- bare Au(111) surface, band of the Au-Si stretch of Si bonded to Au and three C (mixed with the skeletal bend at Si bonded to Au and three C; one mode per cell) at the reacting site after the step SiMe3(NMe2) → SiMe3* + NMe2*, 1.2 nm² cell: PBEsol (remark: such values missed their lab check in r2SCAN+rVV10; the real surface's full reconstruction is left out; the product may have lower forms) band position (harmonic approximation) 292 1/cm
- bare Rh(111) surface, band of the rock of CH3 bonded to In (the highest in wavenumber of 3 such; one mode per cell) at the reacting site after the step InMe3 → InMe2* + Me*, 1.0 nm² cell: rev-vdW-DF2 (remark: such values missed their lab check in r2SCAN+rVV10; the product may have lower forms) band position (harmonic approximation) 697 1/cm